With PBEsol on HSE06 geometries, we obtain for B on Al's site next to Hf on Al's site in wurtzite AlN (P63mc) (charge 0, spin 1/2, about C1 symmetry, nucleus: Al with 4 N at 1.89 to 1.90 Å, 5.33 Å from the atom with the most spin) a ²⁷Al quadrupolar coupling constant of 1.37 MHz and an integrated spin magnetization in the atom's Voronoi volume of 0.013 electrons.